hexagonal Ni3Sn was studied in optB88-vdW (remark: doubtful: the average over energy may be far from the value at the Fermi level itself, and can even change the other way), where its mean density of states in a window of roughly ±0.4 eV centred on E_F equals 0.812 states/eV per atom.
An antimony-on-silicon substitution (Sb_Si) (4-fold site) in IrNiSi4 (space group R-3m, rhombohedral) (1 in 16) was studied in OFR2, where its mean density of states in a window of roughly ±0.4 eV centred on E_F equals 0.257 states/eV per atom.
Hf4Fe2PdPtSb4 (space group I-4) was studied in r2SCAN+rVV10, where its ΔH_mix relative to Hf2FePtSb2 (I-42d) and Hf2FePdSb2 (I-42d) equals 0.258 meV atom⁻¹.
HfN (space group P63/mmc) was studied in r2SCAN+SOC, where its mean density of states in a window of roughly ±0.4 eV centred on E_F equals 0.134 states/eV per atom.
Rb2NiH4 (space group I4/mmm) was studied in HSE06 hybrid DFT, where its atomic volume equals 20.1 Å3/atom.
The (111) surface plane of WFe3 (space group Pm-3m, cubic) (6.2 Å film) was studied in DFT (PBEsol), where its γ_surf equals 3.12 J m-2.
The (10-10) surface plane of NbMoCo4 (space group P-3m1, trigonal) (4.0 Å film) was studied in r2SCAN meta-GGA (remark: doubtful), where its work function φ equals 4.17 eV.
Within DFT (PBEsol), the (100) surface plane of orthorhombic silver indium sulfide (10.5 Å film) is found to have an ionization potential (IP) of 5.71 eV.
Sr2Ca2SbBiO (space group I4mm, tetragonal) was studied in HSE06 hybrid DFT, where its electron effective mass m* equals 0.21 mₑ.
BaLaNi2As2 (space group P-3m1, trigonal) was studied in HSE06 hybrid DFT (remark: doubtful: it includes the strain energy of another functional's geometry), where its formation energy per atom equals -1.04 eV/atom.
W substituting for Sn in SnPtSe4 (space group P-3m1) (1 in 4) was studied in r2SCAN+rVV10, where its substitution energy E_sub equals 0.75 eV.
Within HSE06 hybrid DFT, a neutral vacancy on the zinc sublattice (V_Zn) (site 4 of 4) in Ta3MoZn8 (space group P3m1, trigonal) (36-atom cell) is found to have a mean density of states in a window of roughly ±0.4 eV centred on E_F of 0.331 states/eV per atom.
A neutral Pt vacancy in LaPtAs (space group P63/mmc) (24-atom cell) was studied in HSE06 hybrid DFT, where its mean density of states in a window of roughly ±0.4 eV centred on E_F equals 0.241 states/eV per atom.
Within HSE06 hybrid DFT, the (11-20) surface of NiCu4Al2 (space group R3m) (4.0 Å film) (remark: doubtful: it includes the strain energy of another functional's geometry) is found to have a γ_surf of 1.51 J m-2.
The (100) surface plane of Rb2AgVSe4 (space group Fddd, orthorhombic) (4.4 Å film) was studied in HISS, where its EA equals 3.62 eV.
Within HSE06 hybrid DFT, HfAg5 (space group P4/mmm) is found to have a computed bandgap of 0.00 eV.